DFT results

## amorphous Al2O3 with 7.2 OH per 100 Å² of surface, inhibitor layer of bis(dimethylamino)dimethylsilane (bound by SiMe2(NMe2)2 + H* → SiC4H12N* + C2H7N), A = 1.11 nm² per cell
r2SCAN+rVV10 results
remark: this method missed its lab check on layers' densities and losses; one patch of a glass that a learned potential made; the full layer is bonded otherwise than a lone molecule; the slab has a lower form
saturation coverage θ_sat (filled until no sites remain or further molecules gain over 0.6 eV less than the first): 1.8 molecules per nm²

## amorphous SiO2 with 4.1 OH per 100 Å² of surface, inhibitor layer of 1,2-ethanedithiol (bound by ethanedithiol → C2H5S2* + H*, opening a bond of the surface), A = 1.45 nm² per cell
rev-vdW-DF2//r2SCAN+rVV10 results
remark: r2SCAN+rVV10 missed its lab check on layers' densities and losses; one patch of a glass that a learned potential made; sensitive to the site; the slab has a lower form; this layer may not form
saturation coverage θ_sat (filled until no sites remain or further molecules gain over 1.3 eV less than the first): 3.4 molecules per nm²

## bare W(110) surface, inhibitor layer of benzaldehyde (bound by benzaldehyde → C7H5O* + ½ H2), A = 1.48 nm² per cell
r2SCAN+rVV10 results
remark: this method missed its lab check on layers' densities and losses
saturation coverage θ_sat (filled until no sites remain or further molecules gain over 2.0 eV less than the first): 2.0 molecules per nm²

## NH2/NH-terminated amorphous Si3N4 (4.3 NH2/nm², 4.3 NH/nm²), inhibitor layer of pinacolborane (bound by HBpin + H* → BC6H12O2* + H2), A = 1.16 nm² per cell
r2SCAN+rVV10 results
remark: this method missed its lab check on layers' densities and losses; one patch of a glass that a learned potential made; the slab has a lower form
saturation coverage θ_sat (filled until no sites remain or further molecules gain over 0.5 eV less than the first): 1.7 molecules per nm²

## bare Ru(0001) surface, inhibitor layer of butanal (bound by butanal → C4H7O* + ½ H2), A = 1.57 nm² per cell
optB88-vdW//r2SCAN+rVV10 results
remark: r2SCAN+rVV10 missed its lab check on layers' densities and losses
saturation coverage θ_sat (filled until no sites remain or further molecules gain over 1.3 eV less than the first): 4.4 molecules per nm²

## bare (100) face of TiN, inhibitor layer of 1,2-ethanedithiol (bound by ethanedithiol → C2H5S2* + ½ H2), A = 1.78 nm² per cell
rev-vdW-DF2//r2SCAN+rVV10 results
remark: r2SCAN+rVV10 missed its lab check on layers' densities and losses
saturation coverage θ_sat (filled until no sites remain or further molecules gain over 0.9 eV less than the first): 3.4 molecules per nm²

## bare Cu(111) surface, inhibitor layer of acetone (bound by acetone → C3H5O* + ½ H2), A = 1.48 nm² per cell
r2SCAN+rVV10 results
remark: this method missed its lab check on layers' densities and losses; the full layer is unfavourable at 200 °C and 100 Pa
saturation coverage θ_sat (filled until no sites remain or further molecules gain over 0.5 eV less than the first): 4.7 molecules per nm²

## bare Mo(110), inhibitor layer of HCOOH (bound by HCOOH → CHO2* + ½ H2), 1.54 nm² cell
RPBE//r2SCAN+rVV10 results
remark: r2SCAN+rVV10 missed its lab check on layers' densities and losses; the full layer is bonded otherwise than a lone molecule
saturation coverage θ_sat (filled until no sites remain or further molecules gain over 1.7 eV less than the first): 7.2 molecules per nm²

## Si(100)-(2×1):H with one H per dimer atom, inhibitor layer of acetylacetone (enol) (bound by Hacac + H* → C5H7O2* + H2), A = 1.18 nm² per cell
rev-vdW-DF2//r2SCAN+rVV10 results
remark: r2SCAN+rVV10 missed its lab check on layers' densities and losses; this layer may not form
saturation coverage θ_sat (filled until no sites remain or further molecules gain over 0.5 eV less than the first): 3.4 molecules per nm²

## amorphous WO3 with 4.1 OH/nm² (model of the native oxide on W), inhibitor layer of bis(dimethylamino)dimethylsilane (bound by SiMe2(NMe2)2 + 2 H* → SiC4H13N* + C2H7N), A = 1.46 nm² per cell
optB88-vdW//r2SCAN+rVV10 results
remark: r2SCAN+rVV10 missed its lab check on layers' densities and losses; one patch of a glass that a learned potential made; the first product reacted further
saturation coverage θ_sat (filled until no sites remain or further molecules gain over 1.1 eV less than the first): 2.0 molecules per nm²

## amorphous HfO2 with 6.7 OH per 100 Å² of surface, inhibitor layer of benzotriazole (bound by benzotriazole + OH* → C6H4N3* + H2O), A = 1.19 nm² per cell
HSE06-D3(BJ)//r2SCAN+rVV10 results
remark: r2SCAN+rVV10 missed its lab check on layers' densities and losses; one patch of a glass that a learned potential made
saturation coverage θ_sat (filled until no sites remain or further molecules gain over 0.5 eV less than the first): 4.2 molecules per nm²

## amorphous Ta2O5 with 4.7 OH per 100 Å² of surface, inhibitor layer of acetylacetone (enol) (bound by Hacac + OH* → C5H7O2* + H2O), A = 1.27 nm² per cell
rev-vdW-DF2//r2SCAN+rVV10 results
remark: r2SCAN+rVV10 missed its lab check on layers' densities and losses; one patch of a glass that a learned potential made; the slab has a lower form
saturation coverage θ_sat (filled until no sites remain or further molecules gain over 1.0 eV less than the first): 3.1 molecules per nm²